Calculated properties

MACE-MPA-0 (machine-learned potential) gives tetragonal WRhNi2 in No. 139 (-1% (100) biaxial strain) an energy relative to the unstrained cell of 2.997 meV/atom and a mean in-plane stress, positive in tension of -3.797 GPa.

SevenNet-l3i5 (machine-learned potential) predicts that rocksalt YSe (+1.6% strain along [001], no Poisson relaxation) has an energy relative to the unstrained cell of 3.194 meV/atom and a uniaxial stress, positive in tension of 2.570 GPa.

BEEF-vdW gives tetragonal ordered Ge0.5Si0.5O2 in No. 109 (+3% (001) biaxial strain) an energy relative to the unstrained cell of 14.94 meV/atom and a mean in-plane stress, positive in tension of 8.603 GPa.

PET-OMat-S (machine-learned potential) predicts that monoclinic Sr2LuBiO6 in No. 12 (-1.6% (010) biaxial strain) has an energy relative to the unstrained cell of 6.370 meV/atom and a mean in-plane stress, positive in tension of -4.381 GPa.

r²SCAN predicts that orthorhombic ordered Mg0.2Cd0.4Hg0.4Te in No. 44 (+4.5% (001) biaxial strain) has an energy relative to the unstrained cell of 15.26 meV/atom and a mean in-plane stress, positive in tension of 1.514 GPa.

GGA-PBEsol gives monoclinic CaGa4O7 in No. 15 (under uniaxial strain of +0.5% in the [010] direction) an energy relative to the unstrained cell of 0.102 meV/atom and a uniaxial stress, positive in tension of 0.587 GPa.

r2SCAN+D3(BJ) gives Sn in Cmcm (+1.5% biaxial strain in the (001) plane) an energy relative to the unstrained cell of 4.564 meV/atom and a mean in-plane stress, positive in tension of 1.265 GPa.

GFN1-xTB (tight binding) gives rhombohedral graphite (C) in R-3m (+1.5% uniaxial strain along [11-20], other dimensions held) an energy relative to the unstrained cell of 6.799 meV/atom and a uniaxial stress, positive in tension of 16.73 GPa.